First-principles data

NaLiMn2S4 in Pm was studied in GGA-PBEsol, where its N(E) within ~0.2 eV of E_F equals 0.544 states/eV per atom, its degree of spin polarisation around E_F equals 99.98 % and its largest on-site spin moment equals 3.711 μB.